Simulation summary

- SrYAgSSe2 [Cmcm], (110) surface, 11.8 Å film: HSE06 hybrid DFT ionization energy 5.5 eV
- Ga2SSe2 [Cm], (010) surface, 11.3 Å film: r2SCAN meta-GGA ionization energy 6.2 eV
- Li₂O (lithium oxide) [P4₂/mnm], (110) surface, 9.1 Å thin film: r2SCAN meta-GGA ionization energy 3.3 eV
- RhTaO₄ (rhodium tantalum oxide) [P2/c], (001) surface, 7.7 Å thin film: r2SCAN meta-GGA ionization energy 6.0 eV
- BiSbSeTe2, sheet: r²SCAN-L (remark: doubtful) ionization energy 5.3 eV
- CsKNa₂Te₂ (cesium potassium sodium telluride) [P3̄m1], (101̄0) surface, 13.9 Å thin film: HSE06 hybrid DFT ionization energy 4.5 eV
- SrCu2Se2 [P-3m1], (11-20) surface, 10.3 Å film: r²SCAN+D3(BJ) ionization energy 3.7 eV
- Rb4GaI5 [I4], (100) surface, 11.2 Å film: SG4 ionization energy 4.8 eV
- Cs₂SrMnBr₆ (cesium strontium manganese bromide) [P3̄m1], (101̄0) surface, 20.0 Å thin film: WC ionization energy 4.9 eV
- GaIn₂P₂Sb [I4̄m2], (100) surface, 10.5 Å thin film: SCAN+rVV10 ionization energy 4.7 eV
- CoLuO₃ perovskite [Pnma], (100) surface, 10.8 Å thin film: HSE06 hybrid DFT ionization energy 6.9 eV
- Y₂Se₃ (yttrium selenide) [R3̄c], (101̄1) surface, 5.9 Å thin film: r2SCAN meta-GGA ionization energy 5.4 eV